optB88-vdW//rev-vdW-DF2 run on *(CH3)3CNH → *(CH3)3CN + *H over Mo(110) (remark: not checked against measurements) finished: reaction energy (each species adsorbed separately) = -1.13 eV
HSE06 run on V_O near the SiO2/Si(110) interface, at a depth of 3.5 Å in amorphous SiO2 from interface 1, 2-fold coordinated by Si (remark: one site in one model) finished: net spin moment (charge state +2) = 0.00 μB, shortest distance across the vacancy, Si-Si (charge state +2) = 4.31 Å
r2SCAN+rVV10//rev-vdW-DF2 run on CH3CH2CH3 adsorbed at the Ru/Si-terminated (110) face of CsCl-type RuSi (remark: the same calculation in rev-vdW-DF2 missed its lab check) finished: adsorption energy (negative if bound) = -0.43 eV, formation energy (against CH4(g) and H2(g)) = 1.08 eV
r2SCAN+rVV10 run on organosilicate glass (SiCOH) with two methyl groups to three Si (modelled as Si27C18O45H54), reaction Si-CH3 + HBr → Si-Br + CH4 of one molecule with one Si-CH3 bond, at one 1.83 Å bond picked as typical, with the attacked Si bonded to 3 O and 1 C, and the leaving C to 3 H and 1 Si at angles of 109°, 110° and 113° to the bond, in the product (remark: the glass is a bond-switching model) finished: Bader charge of the attacked Si = 3.15 e, Bader charge of the molecule's Br = -0.70 e
r2SCAN run on BN [F-43m], Mg on B's site finished: distance from the Mg atom to its nearest neighbour, N (charge 0) = 1.82 Å, displacement of the Mg atom from the lattice site (charge 0) = 0.03 Å, distance from the Mg atom to its nearest neighbour, N (charge -1) = 1.80 Å, displacement of the Mg atom from the lattice site (charge -1) = 0.00 Å
rev-vdW-DF2 run on CHCHC(C(C)(CH))CHCHC adsorbed on Ru(10-11) finished: net Bader charge on the adsorbate = -1.95 e, work function change on adsorption (one adsorbate per 0.93 nm²) = -0.88 eV, highest harmonic wavenumber of the adsorbate = 3069 cm-1
ωB97M-V with measured sublimation enthalpies run on IrF6(g) + 3 HCOOH(g) → Ir(s) + 3 CO2(g) + 6 HF(g) (remark: this method missed its lab check) finished: reaction enthalpy at 298 K = -7.71 eV
ωB97X-D3(BJ) run on gaseous Mo(NtBu)2Me, name: bis(tert-butylimido)(methyl)molybdenum finished: Hirshfeld charge on the Mo atom = 0.63 e, Hirshfeld charge on each tert-butylimido ligand = -0.22 e, Hirshfeld charge on the methyl ligand = -0.19 e, Hirshfeld spin population on the Mo atom = 0.96, Hirshfeld spin population on each tert-butylimido ligand = 0.01, Hirshfeld spin population on the methyl ligand = 0.02
r2SCAN+rVV10 run on MoO2Cl2/Si(100)-p(2×2), clean surface with buckled dimers, undissociated, 0.85 molecules/nm² (remark: at best metastable, as a reacted form is lower in r2SCAN+rVV10) finished: shortest bond from adsorbate Cl to surface Si = 2.27 Å, shortest bond from adsorbate O to surface Si = 1.68 Å, largest change in Mo-Cl bond length on adsorption = 0.295 Å, largest change in Mo-O bond length on adsorption = 0.212 Å
r2SCAN+rVV10 run on substitutional In on the Sn site in freestanding 1T-SnS2 monolayer (remark: a lower bound, as the guest's own compounds aren't counted; not checked against measurements) finished: formation energy when neutral (Sn-rich, with In from solid In) = 0.87 eV, formation energy when neutral (S-rich, with In from solid In) = -0.51 eV
r2SCAN run on a-InGaZnO4 (low density, 5.24 g/cc), Ga atom (bonded to 4 O at 1.86 to 1.94 Å), non-defective cell, melt-quench realization 2 (remark: such values missed their lab check; a learned potential made the glass) finished: quadrupole coupling C_Q of ⁷¹Ga = 19.9 MHz, field-gradient asymmetry η = 0.33
CCSD(T)//ωB97X-D3(BJ) run on the gas-phase dissociative electron attachment e⁻ + SOCl → SCl⁻ + O (remark: not checked against measurements) finished: thermochemical threshold energy at 0 K = 2.21 eV
DD-RSH-CAM run on t-zirconium oxide, Al substituting for Zr (Al_{Zr}) (remark: this charge state isn't settled) finished: distance from the Al atom to its nearest neighbour, O (charge -1) = 1.83 Å, displacement of the Al atom from the lattice site (charge -1) = 0.00 Å
r2SCAN+rVV10 run on amorphous Si3N4 film surface with NH2 and NH site densities of 4.3 and 4.3 nm⁻², respectively, tris(dimethylamino)silane adsorbed, simulation cell cross-section 1.16 nm² (remark: not checked against measurements; one patch of a glass that a learned potential made; the reference surface relaxed to a lower form; the slab has a lower form) finished: molecular adsorption energy (negative if bound) = -0.80 eV
vdW-DF2 run on ZrI4 adsorbed on the clean Cu(111) surface, undissociated, 1.14 molecules/nm² (remark: the same calculation in r2SCAN+rVV10 missed its lab check) finished: adsorption energy (negative if bound) = -0.85 eV
PBE0-D3(BJ)//ωB97X-D3(BJ) run on the gas-phase dissociative electron attachment e⁻ + ZnCl(OiPr) → Zn(OiPr)⁻ + Cl (remark: not checked against measurements) finished: thermochemical threshold energy at 0 K = 2.79 eV
r2SCAN with HSE06 band edges run on ferroelectric LiNbO3 [R3c], P on Nb's site, with the pure elements as reservoirs (remark: not checked against measurements) finished: formation energy with Fermi level in mid gap = 3.71 eV, most stable charge with Fermi level in mid gap = 0.00 e
RPBE//rev-vdW-DF2 run on reaction Ti(Cp)* + H* → Ti* + CpH* on N/Ti-terminated TiN(100) (remark: this method puts whole depositions too far uphill) finished: reaction energy (each species adsorbed separately) = 2.54 eV
HSE06 on r2SCAN geometries run on amorphous In-Ga-Zn oxide (In:Ga:Zn = 10:1:1), O atom (bonded to 3 In and 1 Ga at 1.88 to 2.24 Å), defect-free, quenched sample 1 (remark: such values missed their lab check; a learned potential made the glass; the sign means little, as η is near 1) finished: quadrupole coupling C_Q of ¹⁷O = 2.47 MHz
DLPNO-CCSD(T)/CBS//B3LYP-D4 plus ωB97M-V/SMD solvation run on cleavage of the Si–C bond in Si(OH)3-CH2SiH3 (model cluster for SiC or SiCO) by aqueous HF2⁻, 3 further explicit waters, etchant at 1 mol/L, an alternative to the lowest path found, dissociative path (remark: this method missed its lab check) finished: Gibbs energy barrier at 25 °C (largest rise from the reactants or any minimum reached first) = 182.9 kJ/mol
rev-vdW-DF2 run on N2 substituting for Se in freestanding monolayer 2H-MoSe2 (remark: the same atoms are lower as another defect; such values missed their lab check) finished: transition level above valence band (+1/0) = 0.22 eV, transition level below conduction band (+1/0) = 1.27 eV, transition level relative to the vacuum level (+1/0) = -5.31 eV, transition level above valence band (0/-1) = 1.42 eV, transition level below conduction band (0/-1) = 0.07 eV, transition level relative to the vacuum level (0/-1) = -4.11 eV
transition-state theory on rev-vdW-DF2//r2SCAN+rVV10 run on methylated a-SiO2 slab modeling SiOCH, bearing 2.8 Si-CH3 groups and 1.4 OH groups per nm², reaction OH* + FC6H4NH2 → C6H5FN* + H2O, cell footprint 1.45 nm², gas pressure set to 10 Pa (remark: this method missed its lab check on sticking probabilities; one patch of a glass that a learned potential made; the slab may have a lower form; with estimated vibrations) finished: log10 of the net rate per site in s⁻¹, ignoring competing reactions (150 °C) = -12.2, log10 of the net rate per site in s⁻¹, ignoring competing reactions (250 °C) = -10.2, log10 of the net rate per site in s⁻¹, ignoring competing reactions (350 °C) = -8.8, log10 of the net rate per site in s⁻¹, ignoring competing reactions (450 °C) = -7.8
transition-state theory on optB88-vdW//r2SCAN+rVV10 run on clean (010) surface of orthorhombic NiSi (Pnma, b < a and b < c), reaction [C5H14NSi]* + HfCl4 → Cl* + [C5H14NSi]HfCl3* at a full inhibitor layer of (dimethylamino)trimethylsilane (bound by SiMe3(NMe2) → SiC5H14N* + ½ H2; 0.9 per nm²), cell footprint 1.13 nm², gas pressure set to 10 Pa (remark: not checked against measurements; the product can fall back, so it assumes a further step that takes 1 s; the slab has a lower form; with estimated vibrations) finished: log10 of the net rate per site in s⁻¹, ignoring competing reactions (150 °C) = -19.3, log10 of the net rate per site in s⁻¹, ignoring competing reactions (250 °C) = -15.9, log10 of the net rate per site in s⁻¹, ignoring competing reactions (350 °C) = -15.2
ωB97M-V//PBE0-D3(BJ) run on the gas-phase reaction AuMe3(CO) → AuMe3 + CO (remark: this method missed its lab check) finished: bond dissociation enthalpy at 298 K = 93.4 kJ/mol, Gibbs energy of reaction at 298 K and 1 bar = 46 kJ/mol, Gibbs energy of reaction at 500 K and 1 bar = 13 kJ/mol, Gibbs energy of reaction at 700 K and 1 bar = -19 kJ/mol
r2SCAN run on S-decorated O vacancy near the interface of amorphous Al2O3 on amorphous In3GaZn2O8, within non-crystalline In3GaZn2O8, 0.4 Å from interface no. 1 (remark: one site in one model; a metastable level in HSE06; the glass itself may hold the carrier; the same calculation in HSE06 missed its lab check) finished: transition level above valence band of amorphous In3GaZn2O8 (+1/0) = 0.49 eV
BEEF-vdW on rev-vdW-DF2 geometries run on clean tungsten (110) surface, ordered monolayer of the amine C8H19N (R-NH2 → RNH2*, R = octyl) (remark: this kind of calculation missed its lab check) finished: packing density with the lowest energy per molecule (out of 3.54, 4.04 and 4.72) = 3.54 molecules/nm²
RPBE//r2SCAN+rVV10 run on clean AlN(10-10), reaction Ge (adatom) + Al (top layer) → Ge (top layer) + Al (adatom) (incorporation of an adatom), 1.23 nm² cell (remark: not checked against measurements) finished: incorporation energy (negative if favourable) = 1.22 eV
PBE0-D3(BJ)/SMD//B3LYP-D4 run on the aqueous cleavage of the Ge-Sn bond of GeH2(OH)-SnH3 (a cluster model of GeSn) by OH⁻, 3 further explicit waters, etchant at 1 mol/L, direct path with no adduct (remark: this method missed its lab check) finished: Gibbs energy barrier at 25 °C (largest rise from the reactants or any minimum reached first) = 76.8 kJ/mol, log10 of the Eyring rate per bond in s⁻¹ (25 °C, 1 mol/L of etchant) = -0.7
r2SCAN on PBEsol geometries run on IrSi [Pnma], randomly placed Ir vacancies, 6.0 per 100 lattice sites, or 12% of the Ir sites finished: rough share of the projected density of states at the Fermi level (on Si) = 11 %, rough share of the projected density of states at the Fermi level (on Ir) = 89 %
DLPNO-CCSD(T)/CBS//B3LYP-D4 plus ωB97M-V/SMD solvation run on rupture of the Si–N linkage of SiF3-NHSiH3, a molecular model of silicon nitride, by F⁻ together with NH4⁺ in aqueous medium, associative reaction path, 1 M etchant as a preformed complex, 3 added explicit waters (remark: this method missed its lab check; in ωB97M-V/SMD it lies below a neighboring minimum, so is no barrier from that side) finished: Gibbs energy of the second transition state relative to the separated reactants (Si-O forms, 25 °C) = 11.6 kJ/mol, Gibbs energy of the fourth transition state relative to the separated reactants (2 H transfers, 25 °C) = -16.6 kJ/mol
ωB97M-V//ωB97X-D3(BJ) run on dissociative electron capture by gaseous SnH2F2 to give SnHF2 + H⁻ (remark: not checked against measurements) finished: thermochemical threshold energy at 0 K = 2.32 eV
rev-vdW-DF2 run on CH2OH* on Si-terminated C54-TiSi2(111) finished: shortest bond from adsorbate C to surface Si = 1.93 Å, shortest bond from adsorbate O to surface Ti = 2.24 Å, C-H bond length within the adsorbate = 1.10 Å, C-O bond length within the adsorbate = 1.46 Å, O-H bond length within the adsorbate = 0.98 Å